Computed values

Calculations on Co5Ni2Si2Ge2 (space group P3m1) with LDA yield a magnetic moment per atom of 0.00 μB/atom.

Calculations on LiCrTe$_{2}$ (space group #164) (ferromagnetic alignment) with PBE0 yield a magnetic moment per atom of 0.75 μB/atom.

Calculations on CoNiPd2 (space group P-6m2) with AM05 yield a magnetic moment per atom of 0.81 μB/atom.

Calculations on CrPt$_{5}$P (space group #123) (ferromagnetic) with PBEsol yield a magnetic moment per atom of 0.46 μB/atom.

With TM, we obtain for TlUF$_{6}$ (space group #148) a magnetic moment per atom of 0.12 μB/atom.

Calculations on MnS$_{6}$F$_{2}$ (space group #12) (ferromagnetic) with r2SCAN+rVV10 yield a magnetic moment per atom of 0.56 μB/atom.

With HSEsol, we obtain for SrCuMnGe2 (space group F222) (I-4m2 order) a magnetic moment per atom of 0.80 μB/atom.

Calculations on C12H11Cl3CoN6 (space group P-1) (at 1 GPa) with PBEsol+SOC yield a magnetic moment per atom of 0.09 μB/atom.